DFT results

5-layer stack of WS2 in AbA BaB AcA CaC AcA stacking, stacking order: bottom → top, anions: uppercase by optB86b-vdW (remark: not checked against measurements) => mean electrostatic potential at layer 2's atoms minus layer 1's (from the bottom) 7.3 mV, mean electrostatic potential at layer 3's atoms minus layer 2's (from the bottom) -56.8 mV, mean electrostatic potential at layer 4's atoms minus layer 3's (from the bottom) -0.8 mV, mean electrostatic potential at layer 5's atoms minus layer 4's (from the bottom) -7.1 mV
a 5-layer stack of MoS2 in AbA CaC BcB CbC BaB stacking, sites lettered from the bottom, anions in capitals by r²SCAN+rVV10 (remark: not checked against measurements) => mean electrostatic potential at layer 2's atoms minus layer 1's (from the bottom) 62.7 mV, electron transfer upward from layer 1 to layer 2 -1.79 ×10¹² cm⁻², mean electrostatic potential at layer 3's atoms minus layer 2's (from the bottom) 55.6 mV, electron transfer upward from layer 2 to layer 3 -1.76 ×10¹² cm⁻², mean electrostatic potential at layer 4's atoms minus layer 3's (from the bottom) -0.3 mV, electron transfer upward from layer 3 to layer 4 0.00 ×10¹² cm⁻²
a 5-layer stack of WSe2 in AbA BcB CbC BcB CaC stacking, sites lettered from the bottom, anions in capitals by rev-vdW-DF2 (remark: not checked against measurements) => mean electrostatic potential at layer 2's atoms minus layer 1's (from the bottom) -41.9 mV, mean electrostatic potential at layer 3's atoms minus layer 2's (from the bottom) -1.0 mV, mean electrostatic potential at layer 4's atoms minus layer 3's (from the bottom) -0.7 mV, mean electrostatic potential at layer 5's atoms minus layer 4's (from the bottom) -61.1 mV
5-layer stack of BN in Ab Bc Ab Ca Ac stacking, stacking order: bottom → top, anions: uppercase by rev-vdW-DF2 (remark: not checked against measurements) => mean electrostatic potential at layer 2's atoms minus layer 1's (from the bottom) 157.1 mV, mean electrostatic potential at layer 3's atoms minus layer 2's (from the bottom) -134.1 mV, mean electrostatic potential at layer 4's atoms minus layer 3's (from the bottom) -139.8 mV, mean electrostatic potential at layer 5's atoms minus layer 4's (from the bottom) -30.8 mV